DFT results

## HfTi3Si4 (space group Pmmm), +1% biaxial strain in the (010) plane, other dimensions held
PET-MAD-S 1.6 (machine-learned potential) results
energy relative to the unstrained cell: 3.254 meV/atom
mean in-plane stress, positive in tension: 3.285 GPa

## rock-salt LiCl, -1% uniaxial strain along [111]
DFT-r2SCAN results
energy relative to the unstrained cell: 0.607 meV/atom
uniaxial stress, positive in tension: -0.651 GPa

## MgZnSiO$_4$ (space group I2$_1$2$_1$2$_1$), +1% uniaxial strain along [010]
MACE-MPA-0 (machine-learned potential) results
energy relative to the unstrained cell: 0.216 meV/atom
uniaxial stress, positive in tension: 0.600 GPa

## α-CsSnI$_3$ (space group Pm$\bar{3}$m), +2.4% uniaxial strain along [111]
DFT-r2SCAN results
energy relative to the unstrained cell: 1.198 meV/atom
uniaxial stress, positive in tension: 0.332 GPa

## PtNiCu$_2$Al$_4$ (space group Pmmm), -2% biaxial strain in the (001) plane
MACE-MPA-0 (machine-learned potential) results
remark: doubtful: it relaxed to a cell whose proportions differ from the given one's by over 8%
energy relative to the unstrained cell: 3.628 meV/atom
mean in-plane stress, positive in tension: -1.965 GPa

## FePtNi$_2$ (space group P$\bar{6}$m2), +2.4% uniaxial strain along [1-100]
EAM (force field) results
energy relative to the unstrained cell: 2.518 meV/atom
uniaxial stress, positive in tension: 2.926 GPa

## BiTeCl, sheet, -0.8% uniaxial strain along a shortest lattice vector
SCAN results
energy relative to the unstrained cell: 0.350 meV/atom
uniaxial stress, positive in tension: -0.236 N/m

## Ta$_5$Pt$_3$Si$_8$ (space group Pm), +2.25% biaxial strain in the (001) plane
PET-OMAD-S (machine-learned potential) results
energy relative to the unstrained cell: 8.618 meV/atom
mean in-plane stress, positive in tension: 3.870 GPa

## Ti$_4$C$_3$N (space group R$\bar{3}$m), -2.25% biaxial strain in the (0001) plane, other dimensions held
MACE-MPA-0 (machine-learned potential) results
energy relative to the unstrained cell: 23.19 meV/atom
mean in-plane stress, positive in tension: -17.29 GPa

## Hf$_2$Zr$_3$O$_{10}$ (space group I4/mmm), +3% biaxial strain in the (001) plane, other dimensions held
MACE-MPA-0 (machine-learned potential) results
energy relative to the unstrained cell: 36.75 meV/atom
mean in-plane stress, positive in tension: 16.54 GPa

## NbTa$_5$IrPt (space group Pmm2), -1% biaxial strain in the (100) plane
PET-MAD-S 1.6 (machine-learned potential) results
energy relative to the unstrained cell: 4.001 meV/atom
mean in-plane stress, positive in tension: -3.870 GPa

## Zn$_3$InAlO$_6$ (space group R3m), +1.5% uniaxial strain along [11-20]
SevenNet-0 (machine-learned potential) results
energy relative to the unstrained cell: 1.053 meV/atom
uniaxial stress, positive in tension: 1.876 GPa

## TiCo (space group Pm$\bar{3}$m), -3% biaxial strain in the (001) plane
MEAM (force field) results
remark: not the ground state
energy relative to the unstrained cell: 20.75 meV/atom
mean in-plane stress, positive in tension: -8.058 GPa

## rhombohedral BaTiO$_3$ (space group R3m), +0.8% biaxial strain in the (0001) plane
DFT (LDA) results
energy relative to the unstrained cell: 1.818 meV/atom
mean in-plane stress, positive in tension: 2.950 GPa

## wurtzite AlP (space group P6$_3$mc), +2% biaxial strain in the (0001) plane
DFT-r2SCAN results
energy relative to the unstrained cell: 10.13 meV/atom
mean in-plane stress, positive in tension: 3.883 GPa

## ScMnNi$_4$In$_2$ (space group R$\bar{3}$m), +1.5% biaxial strain in the (0001) plane, other dimensions held
MACE-MPA-0 (machine-learned potential) results
energy relative to the unstrained cell: 5.792 meV/atom
mean in-plane stress, positive in tension: 4.028 GPa